At the DFT (PBEsol) level, HfNb2MoO6 (space group R3, No. 146) shows a computed band gap of 0.00 eV.
According to DFT (PBEsol), a (11-20)-oriented surface of Ti2PtAgAl2 (space group P-6m2, No. 187) (4.4-Å-thick slab) has a computed band gap of 0.00 eV.
According to hybrid DFT (HSE06), Cs2VF2Br4 (space group I4/mmm, No. 139) has a computed band gap of 2.59 eV.
At the DFT (PBEsol) level, a (100)-oriented surface of Na2Fe2OSe2 (space group I4/mmm, No. 139) (8.0-Å-thick slab) shows a computed band gap of 0.00 eV.
According to DSH, ThTi2O6 (thorium titanate) (space group C2/m, No. 12) has a computed band gap of 5.93 eV.
Experiment gives bulk NbRh (L1_0, P4/mmm) a band gap of 0 eV (a metal, no gap). At the hybrid DFT (HSE06) level, a (010)-oriented surface of NbRh (space group P21/m, No. 11) (11.4-Å-thick slab) shows a computed band gap of 0.00 eV.
According to r2SCAN+SOC, Ta4SnC2As (space group P-6m2, No. 187) has a computed band gap of 0.00 eV.
According to DFT-LDA, a (11-20)-oriented surface of Sc2SiSe (space group R-3m, No. 166) (3.8-Å-thick slab) has a computed band gap of 0.28 eV.
At the PBEsol+DMFT level, NiCu2Sb4 (space group C2/m, No. 12) shows a computed band gap of 0.00 eV.
According to DFT (PBEsol), the (10-10) surface of Ti6Pb2O (space group P-3m1) (5.1 Å film) has a computed band gap of 0.00 eV.
At the hybrid DFT (HSE06) level, Ga2SiSe (space group I-42d, No. 122) shows a computed band gap of 1.74 eV.
At the hybrid DFT (HSE06) level, a (110)-oriented surface of ScTiAg4 (space group P4/mmm, No. 123) (9.7-Å-thick slab) shows a computed band gap of 0.00 eV.
According to DFT (PBEsol), Sr4Rh2Au2CN (space group I4/mmm, No. 139) has a computed band gap of 0.00 eV.
According to DFT (r2SCAN), a (100)-oriented surface of NaAlSe2 (space group I4/mcm, No. 140) (11.3-Å-thick slab) has a computed band gap of 3.02 eV.
At the DFT (PBEsol) level, a (100)-oriented surface of Ti2NiAl (space group I4/mmm, No. 139) (10.3-Å-thick slab) shows a computed band gap of 0.00 eV.
At the DFT (PBEsol) level, Ru8SiGe7 (space group R3, No. 146) (remark: doubtful: the gap is so narrow that the bands may be crossed or inverted) shows a computed band gap of 0.14 eV.
At the hybrid DFT (HSE06) level, Ta3V2C5 (space group I4/mmm, No. 139) shows a computed band gap of 0.00 eV.
According to hybrid DFT (HSE06), a (100)-oriented surface of Y2Sc3GaN6 (space group C2/m, No. 12) (6.9-Å-thick slab) has a computed band gap of 1.76 eV.
At the DFT (PBEsol) level, a (100)-oriented surface of RbSrCl3 (space group Pnma, No. 62) (7.9-Å-thick slab) shows a computed band gap of 4.73 eV.
According to HSEsol, a sheet of InGaSSe2 (space group R3m) (1 layer) has a computed band gap of 1.30 eV.
According to HISS, a 2D form of Nb2Sn3S6Se4 (space group Cm, No. 8) (layer count 1) has a computed band gap of 0.56 eV.
According to HISS, NbRh8 (space group I4/mmm) has a computed band gap of 0.00 eV.
At the DFT-LDA level, a (110)-oriented surface of half-Heusler TiRhSb (6.4-Å-thick slab) shows a computed band gap of 0.00 eV.
According to DFT (r2SCAN), NaNiO2 (space group P21/c) has a computed band gap of 0.28 eV.
According to r2SCAN+SOC, a (11-20)-oriented surface of Ga3Al2P4Sb (space group R3m, No. 160) (7.9-Å-thick slab) has a computed band gap of 1.18 eV.
According to r2SCAN+SOC, a (110)-oriented surface of Sc3TiIr4 (space group P4/mmm, No. 123) (4.4-Å-thick slab) has a computed band gap of 0.00 eV.
At the DFT (PBEsol) level, the (10-10) surface of Mg3RhAg2 (space group P-3m1) (11.8 Å film) shows a computed band gap of 0.00 eV.
At the hybrid DFT (HSE06) level, ZrAgZn2 (space group Fm-3m, No. 225) shows a computed band gap of 0.00 eV.
According to DFT (PBEsol), a (001)-oriented surface of V2Ni3 (space group Cmcm, No. 63) (8.2-Å-thick slab) has a computed band gap of 0.00 eV.
At the r2SCAN+SOC level, a (100)-oriented surface of VAu3 (space group P4/nmm, No. 129) (7.8-Å-thick slab) shows a computed band gap of 0.00 eV.
According to HISS, the (100) surface of Zr2Rh2Au (space group P4/mbm) (11.0 Å film) has a computed band gap of 0.00 eV.
According to HSE03, a 2D form of ZnMoF6 (space group C2/m, No. 12) (2 ML) has a computed band gap of 1.93 eV.